With HSE06 on r2SCAN geometries, we obtain for N on As's site at the Ga core of the perfect 60° dislocation in GaAs (F-43m) (Burgers vector 1/2⟨110⟩, line along ⟨110⟩, glide plane (111), core structure: glide set, with a 5/7 ring and a single period, one defect per 16.0 Å of line) (remark: the same calculation in r2SCAN missed its lab check in Si) a dislocation binding energy of the defect with charge 0, positive if attractive of 1.02 eV.

With DFT-r2SCAN, we obtain for substitutional Se on the N site at a mixed-type threading dislocation with b = a + c in hexagonal GaN (P63mc, no. 186) (Burgers vector 1/3⟨11-23⟩, line along [0001], glide plane (1-100), lowest core structure found, one defect per 10.4 Å of line) (remark: this method missed its lab check in Si; may not be converged with the cell's size) a dislocation binding energy of the defect with charge +1, positive if attractive of 2.56 eV.

With DFT-r2SCAN, we obtain for substitutional Zn on the Ge site at a perfect screw dislocation in cubic Ge (Fd-3m, no. 227) (Burgers vector 1/2⟨110⟩, line along ⟨110⟩, core structure: glide set, reconstructed with a double period, one defect per 16.1 Å of line) (remark: this method missed its lab check in Si; the clean dislocation would itself be charged) a dislocation binding energy of the defect with charge -2, positive if attractive of 0.39 eV.

With HSE06 on r2SCAN geometries, we obtain for Ga on P's site at the B core of the 30° Shockley partial in BP (F-43m) (Burgers vector 1/6⟨112⟩, line along ⟨110⟩, glide plane (111), core structure: glide set, with its core atoms paired along the line, one defect per 12.8 Å of line) (remark: the same calculation in r2SCAN missed its lab check in Si) a segregation energy from the bulk (charge state -1) to the dislocation core (charge state 0), Fermi level at mid-gap, sign chosen so that positive means attraction of 0.96 eV, a dislocation binding energy of the defect with charge +1, positive if attractive of 1.42 eV, a dislocation binding energy of the defect with charge 0, positive if attractive of 1.31 eV and a dislocation binding energy of the defect with charge -1, positive if attractive of 0.60 eV.

Calculations on boron interstitial at the Si-core 90-degree Shockley partial in cubic SiC (F-43m, no. 216) (Burgers vector 1/6⟨112⟩, line along ⟨110⟩, glide plane (111), core structure: glide set, with the double-period reconstruction, one defect per 12.3 Å of line) with dielectric-dependent r2SCAN hybrid on r2SCAN geometries (remark: the same calculation in r2SCAN missed its lab check in Si) yield a segregation energy from the bulk (charge state +3) to the dislocation core (charge state +1), Fermi level at mid-gap, sign chosen so that positive means attraction of 2.83 eV.

Calculations on interstitial Ga at the 90° Shockley partial in Si (Fd-3m) (Burgers vector 1/6⟨112⟩, line along ⟨110⟩, glide plane (111), core structure: glide set, with the double-period reconstruction, one defect per 15.4 Å of line) with HSE06 on r2SCAN geometries (remark: the same calculation in r2SCAN missed its lab check) yield a dislocation binding energy of the defect with charge +1, positive if attractive of 1.36 eV.

With DFT-r2SCAN, we obtain for substitutional Te on the Sb site at the Sb-core 30° Shockley partial in cubic AlSb (F-43m, no. 216) (Burgers vector 1/6⟨112⟩, line along ⟨110⟩, glide plane (111), core structure: glide set, with its core atoms paired along the line, one defect per 17.5 Å of line) (remark: this method missed its lab check in Si; the core shifts or is rebuilt, so it depends on the defects' spacing; includes the potential of a charged line, which depends on the cell) a segregation energy from the bulk (charge state +1) to the dislocation core (charge state -1), Fermi level at mid-gap, sign chosen so that positive means attraction of 1.02 eV and a dislocation binding energy of the defect with charge +1, positive if attractive of -0.04 eV.

With DFT-r2SCAN, we obtain for substitutional Bi on the P site at the P-core 30° Shockley partial in cubic InP (F-43m, no. 216) (Burgers vector 1/6⟨112⟩, line along ⟨110⟩, glide plane (111), core structure: glide set, with its core atoms paired along the line, one defect per 16.7 Å of line) (remark: this method missed its lab check in Si) a dislocation binding energy of the defect with charge 0, positive if attractive of 0.35 eV.